Simulation summary

RPBE on r²SCAN geometries run on scandium trialuminide (Al₃Sc) in Pm3̄m, Ru_Sc (remark: not checked against measurements) finished: defect formation energy of dissolved Ru, chemical potentials fixed by bulk Ru and bulk Sc = 1.36 eV
DFT-r2SCAN run on Mo2N in I41/amd, Au on N's site, rich limits set by the pure elements or spontaneous vacancies, ignoring other compounds (remark: not checked against measurements; the host's order may not be its lowest; the perfect host can distort, which makes this less sure) finished: dissolution energy of Au from bulk Au (Mo-rich) = 6.88 eV, dissolution energy of Au from bulk Au (N-rich) = 6.92 eV
r²SCAN+rVV10 run on amorphous phase of Si₂N₂O, one Kr atom, min.-energy site, 1 cell, d(center–nearest atom) = 2.63 Å in pristine glass, min. contact d(Kr···O) = 2.82 Å (remark: not checked against measurements; a learned potential made the glass) finished: ΔE_sol (free gas → dissolved state, negative if exothermic) = 0.38 eV, zero-point correction to the dissolution energy = 0.02 eV
r²SCAN+rVV10 on rescaled r²SCAN geometries run on TiSi2 in Fddd, interstitial H, most stable site, H taken from H2 gas (remark: not checked against measurements) finished: dissolution energy neglecting zero-point vibrations = 0.51 eV, zero-point-corrected dissolution energy (zero-point term from r²SCAN) = 0.58 eV
RPBE on rescaled r²SCAN geometries run on cobalt aluminide (CoAl) in Pm3̄m, V_Al–Cl complex, Cl neighbouring 8 Co and 1 Al, vacancy creation included, Cl from HCl precursor giving off H₂, Al removed to its elemental phase (remark: not checked against measurements; run without spin, though r2SCAN would give the crystal moments) finished: dissolution energy neglecting zero-point vibrations = 5.94 eV, zero-point-corrected dissolution energy (zero-point term from r²SCAN) = 5.94 eV
RPBE on r²SCAN geometries run on an extra Au atom in amorphous Zr61Ni39, relaxed from the largest voids, mean over sites (remark: not checked against measurements; a learned potential made the glass) finished: solution energy relative to bulk Au = -0.76 eV, solution energy at the saddle point of the lowest-barrier hop, relative to bulk Au = 0.09 eV
DFT-r2SCAN run on TiTaN₂ in I4₁/amd, Ruᵢ, ordered phase of the alloy (remark: not checked against measurements) finished: solution energy of Ru relative to bulk Ru = 7.70 eV
PBEsol on r²SCAN geometries run on an extra In atom in amorphous SiBCN with 8% H, charge +3, Fermi level at mid-gap, mean over cells' lowest sites (remark: not checked against measurements; the glass is a bond-switching model; the guest binds to a flaw of the glass in some cells; the glass settled further in some cells) finished: solution energy relative to bulk In = 2.31 eV, E_sol vs. isolated In atom = -0.41 eV